Calculated properties

YF3(010) surface, reaction Y* + F* + C2H6(g) → Y(C2H5)* + HF(g) at a top Y atom (originally bonded to 8 F), 1.66 nm² cell by HSE06-D3(BJ)//r²SCAN+rVV10 (remark: not checked against measurements) → ΔE_uptake of the ligand 2.77 eV
a-Al2O3 with 7.2 F/nm², reaction AlBr* + F* + SiBr4(g) → AlBr2* + SiFBr3(g) at a top Al atom (originally bonded to 2 O and 2 F), 1.11 nm² cell by rev-vdW-DF2//r²SCAN+rVV10 (remark: not checked against measurements; a state may be metastable; one patch of a glass that a learned potential made; the surface is metastable, as it has a lower form) → ΔE_uptake of the ligand -0.14 eV
(100)-oriented β-ZrF4 surface, reaction Zr* + F* + SiCl4(g) → ZrCl* + SiFCl3(g) at a top Zr atom (originally bonded to 6 F), 1.54 nm² cell by RPBE//r²SCAN+rVV10 (remark: not checked against measurements) → ΔE_uptake of the ligand -0.08 eV
InF3(01-12) surface, reaction In(OCH3)2* + F* + CH3OH(g) → In(OCH3)3* + HF(g) at a top In atom (originally bonded to 6 F), 1.17 nm² cell by rev-vdW-DF2//r²SCAN+rVV10 (remark: not checked against measurements) → ΔE_uptake of the ligand 0.29 eV
chlorinated monoclinic HfO2(-111), with 9.2 Cl per nm², reaction Hf* + Cl* + HNMe2(g) → Hf(NMe2)* + HCl(g) at a top Hf atom (originally bonded to 4 O and 3 Cl), 1.31 nm² cell by RPBE//r²SCAN+rVV10 (remark: not checked against measurements; includes the strain of a crowded layer; may include a rearrangement of the surface) → ΔE_uptake of the ligand -1.10 eV
α-AlF3(01-12) with one added AlF3 unit, reaction Al(hfac)2* + F* + Hhfac(g) → Al(hfac)3* + HF(g) at the added Al atom (originally bonded to 5 F), 1.92 nm² cell by ωB97M-V//r²SCAN+rVV10 (remark: not checked against measurements; a state may be metastable; crowded by its periodic images) → ΔE_uptake of the ligand -0.09 eV
amorphous HfOF2, reaction Hf(hfac)* + F* + Hhfac(g) → Hf(hfac)2* + HF(g) at a top Hf atom (originally bonded to 6 F), 1.39 nm² cell by HSE06-D3(BJ)//r²SCAN+rVV10 (remark: not checked against measurements; a state may be metastable; crowded by its periodic images; one site of one small amorphous model) → ΔE_uptake of the ligand -0.16 eV
unpassivated Cr2O3(01-12) surface, reaction Cr(hfac)* + Hhfac(g) → Cr(hfac)2* + H* (on O) at a top Cr atom (originally bonded to 5 O), 1.32 nm² cell by rev-vdW-DF2//r²SCAN+rVV10 (remark: not checked against measurements; a state may be metastable; crowded by its periodic images) → ΔE_uptake of the ligand -1.74 eV
clean anatase TiO2(101), reaction Ti(HCOO)3* + HCOOH(g) → Ti(HCOO)4* + H* (on O) at a top Ti atom (originally bonded to 5 O), 1.55 nm² cell by RPBE//r²SCAN+rVV10 (remark: not checked against measurements; a state may be metastable; the last uptake includes an O atom's return to its site) → ΔE_uptake of the ligand -0.78 eV
SrF2(111) surface, reaction Sr* + F* + CH4(g) → Sr(CH3)* + HF(g) at a top Sr atom (originally bonded to 7 F), 1.29 nm² cell by r²SCAN+rVV10 (remark: not checked against measurements) → ΔE_uptake of the ligand 3.21 eV
bare monoclinic ZrO2(-111), reaction Zr* + iPrOH(g) → Zr(OiPr)* + H* (on O) at a top Zr atom (originally bonded to 6 O), 1.33 nm² cell by RPBE//r²SCAN+rVV10 (remark: not checked against measurements) → ΔE_uptake of the ligand -0.41 eV
bare (10-10) surface of wurtzite ZnO, reaction ZnCl2(CH3CN)* + CH3CN(g) → ZnCl2(CH3CN)2* at a top Zn atom (originally bonded to 3 O), 1.34 nm² cell by r²SCAN+rVV10 (remark: not checked against measurements; a state may be metastable) → ΔE_uptake of the ligand -0.55 eV
HfF4(100) surface, reaction Hf* + F* + CH3COOH(g) → Hf(CH3COO)* + HF(g) at a top Hf atom (originally bonded to 6 F), 1.52 nm² cell by RPBE//r²SCAN+rVV10 (remark: not checked against measurements) → ΔE_uptake of the ligand 0.11 eV
CoCl2(10-14), reaction Co* + Cl* + Hacac(g) → Co(acac)* + HCl(g) at a top Co atom (originally bonded to 5 Cl), 1.49 nm² cell by RPBE//r²SCAN+rVV10 (remark: not checked against measurements) → ΔE_uptake of the ligand 0.84 eV
ZnF2(110) plus one ZnF2 unit, reaction Zn(acac)* + F* + Hacac(g) → Zn(acac)2* + HF(g) at the added Zn atom (originally bonded to 5 F), 1.65 nm² cell by HSE06-D3(BJ)//r²SCAN+rVV10 (remark: not checked against measurements) → ΔE_uptake of the ligand -0.40 eV
(100)-oriented β-ZrF4 surface, reaction ZrCl* + F* + SiCl4(g) → ZrCl2* + SiFCl3(g) at a top Zr atom (originally bonded to 6 F), 1.54 nm² cell by r²SCAN+rVV10 (remark: not checked against measurements) → ΔE_uptake of the ligand -0.20 eV
bare (01-12) surface of α-Fe2O3, reaction Fe(acac)* + Hacac(g) → Fe(acac)2* + H* (on O) at a top Fe atom (originally bonded to 5 O), 1.35 nm² cell by RPBE//r²SCAN+rVV10 (remark: not checked against measurements; a state may be metastable; crowded by its periodic images) → ΔE_uptake of the ligand 0.90 eV
unpassivated MgO(100) surface, reaction Mg(acnac)* + Hacnac(g) → Mg(acnac)2* + H* (on O) (acnac = 4-iminopent-2-en-2-olate) at a top Mg atom (originally bonded to 5 O), 1.41 nm² cell by RPBE//r²SCAN+rVV10 (remark: not checked against measurements) → ΔE_uptake of the ligand 0.17 eV
LaF3(0001) surface, reaction La(HCOO)2* + F* + HCOOH(g) → La(HCOO)3* + HF(g) at a top La atom (originally bonded to 9 F), 1.33 nm² cell by RPBE//r²SCAN+rVV10 (remark: not checked against measurements) → ΔE_uptake of the ligand 0.48 eV
adatom-bearing Cu(111), reaction Cu(hfac)* + PMe3(g) → Cu(hfac)(PMe3)* at the added Cu atom (originally bonded to 3 Cu), 1.37 nm² cell by rev-vdW-DF2//r²SCAN+rVV10 (remark: not checked against measurements; a state may be metastable) → ΔE_uptake of the ligand -1.54 eV
CuCl2(001), reaction Cu(C2H5)* + Cl* + C2H6(g) → Cu(C2H5)2* + HCl(g) at a top Cu atom (originally bonded to 4 Cl), 1.67 nm² cell by RPBE//r²SCAN+rVV10 (remark: not checked against measurements; a lower magnetic state may exist; a state may be metastable; an electron also moves, which the equation doesn't show; its electronic state is in doubt) → ΔE_uptake of the ligand 1.55 eV
fluorinated (-111) surface of monoclinic HfO2 with 18.3 F atoms per nm², reaction Hf(C2H5)* + F* + C2H6(g) → Hf(C2H5)2* + HF(g) at a top Hf atom (originally bonded to already come out onto the surface, 6.3 Å from its site, and has 6 F), in a rebuilt form of the surface, 1.31 nm² cell by rev-vdW-DF2//r²SCAN+rVV10 (remark: not checked against measurements; the surface has many rebuilt forms, and lower ones may exist; the surface is metastable, as it has a lower form) → ΔE_uptake of the ligand 2.45 eV
MgF2(110) surface, reaction Mg* + PMe3(g) → Mg(PMe3)* at a top Mg atom (originally bonded to 5 F), 1.58 nm² cell by r²SCAN+rVV10 (remark: not checked against measurements) → ΔE_uptake of the ligand -1.42 eV
adatom-bearing Ir(111), reaction Ir* + HCOOH(g) → Ir(HCOO)* + 0.5 H2(g) at the added Ir atom (originally bonded to 3 Ir), 1.59 nm² cell by RPBE//r²SCAN+rVV10 (remark: not checked against measurements; its electronic state is in doubt) → ΔE_uptake of the ligand -0.68 eV